According to r2SCAN+U, potassium rhodium neptunium oxide (K2RhNp3O12) (P1) has an absolute local spin moment on Rh including SOC of 0.49 Bohr magnetons, an absolute local spin moment on Np including SOC of 0.93 Bohr magnetons and a total spin moment (SOC included) of 1.91 μB per formula unit.